{"formula": "niobium", "sg": "Im-3m", "case": "point defect Au_Nb", "xc": "DFT (PBEsol)", "remark": "this method makes the host too soft in shear; this method missed its lab check", "dE_f/dε for biaxial strain in the (110) plane, tension positive [meV/%]": 10, "slope of defect formation energy vs. axial tensile strain, uniaxial stress in the [100] direction [meV/%]": 6}
{"formula": "the reactant complex of the gas-phase protolysis IrF6 + (CH3)3CNH2 → Ir((CH3)3CNH)F5 + HF", "case": "quartet", "xc": "ωB97M-V//ωB97X-D3(BJ)", "remark": "not checked against measurements; strong spin-orbit coupling is left out", "H_rel (298 K, separated reactants as zero) [kJ/mol]": -122.7}
{"formula": "amorphous sp²-bonded BN", "case": "one N2 molecule, at one cell's lowest site, centred 3.13 Å from the nearest atom of the undisturbed glass, closest contact N to B 2.97 Å", "xc": "r2SCAN on r2SCAN+rVV10 geometries", "remark": "not checked against measurements; the glass is a bond-switching model; for the intact gas, which may also react with the glass", "solution energy (relative to the free gas, negative if bound) [eV]": 0.00}
{"formula": "the reaction Ir(CH2CHCHCH2)* → Ir(CH2CHCCH2)* + H* on Ir(211)", "xc": "r2SCAN+rVV10//rev-vdW-DF2", "remark": "this method puts whole depositions too far uphill", "reaction energy E_rxn, non-interacting separate adsorbates [eV]": 0.03}
{"formula": "carbon", "sg": "Fd-3m", "case": "point defect La_C, charge -1", "xc": "HSE06 (partly with r2SCAN force constants) + T-matrix", "remark": "not checked against measurements; from a small supercell, whose images affect the defect strongly", "frequency of resonant phonon scattering [THz]": 4.3}
{"formula": "tantalum disilicide", "sg": "P6_222", "case": "platinum hopping between interstitial positions", "xc": "optB86b-vdW on r2SCAN geometries", "remark": "not checked against measurements", "activation energy for migration in the [100] direction [eV]": 1.70, "E_m (3D) [eV]": 1.93, "E_sol of Pt at the highest saddle point (μ_Pt = E_bulk) [eV]": 4.29}
{"formula": "alpha-quartz silica", "sg": "P3_221", "case": "As_Si-O_i pair, charge 0, spin 1/2, about C1 symmetry, nucleus: O with 1 As at 1.72 Å, part of the defect and with the most spin", "xc": "HSE06 hybrid DFT", "smallest-magnitude principal value of the ¹⁷O hyperfine tensor [MHz]": 96.1, "¹⁷O HFC principal value A_ii (second largest in magnitude) [MHz]": 96.7, "¹⁷O principal hyperfine coupling constant (largest in magnitude) [MHz]": -292, "A_iso^core(¹⁷O) [MHz]": 112}
{"formula": "cadmoselite (cadmium selenide)", "case": "point defect Si_Cd", "xc": "r2SCAN+rVV10", "nearest-neighbour Si–Se distance, charge state +2 [Å]": 2.32, "off-center distance of the Si dopant, charge state +2 [Å]": 0.01}